Simulation summary

1. C5H6O4 (P-1): r²SCAN+rVV10 mean electron mass 3.80 electron masses